DFT results

## monoclinic zirconium oxide [P21/c], substitutional C on the O site, charge -1, spin 1/2, on the O site with 4 Zr at a mean 2.21 Å, about C1 symmetry, nucleus: Zr with 6 O at 2.05 to 2.31 Å and 1 C at 2.28 Å, 2.28 Å from the atom with the most spin
HSE06 results
remark: this charge is never the stable one; the isotropic part is numerically unsure by about 3 MHz; the isotropic part lacks core polarization
smallest-magnitude principal value of the ⁹¹Zr hyperfine tensor: -66.4 MHz
zirconium-91 principal hyperfine coupling (intermediate in magnitude): -69.3 MHz
A(⁹¹Zr) principal value (largest in magnitude): -124 MHz

## HfZrO4 (HZO) [Pc], vacancy–vacancy complex (V_O–V_Hf), polar orthorhombic phase, Hf and Zr in alternate (001) planes, charge -3, spin 1/2, on the O site with 2 Hf and 1 Zr at a mean 2.11 Å, about C1 symmetry, nucleus: Zr with 7 O at 2.04 to 2.28 Å, 3.55 Å from the atom with the most spin
HSE06 results
remark: hardly checked against measurements for such a metal; much of the isotropic part may be the PAW potential's error; the isotropic part is numerically unsure by about 3 MHz; the orbital term is left out, and may be large; the isotropic part lacks core polarization
smallest-magnitude principal value of the ⁹¹Zr hyperfine tensor: -15.0 MHz
zirconium-91 principal hyperfine coupling (intermediate in magnitude): -16.6 MHz
A(⁹¹Zr) principal value (largest in magnitude): -17.9 MHz